## zinc blende gallium bismuthide, uniaxial strain ∥ [001]: +0.8%
PET-OMat-S (machine-learned potential) results
cell volume per atom: 34.0 Å3/atom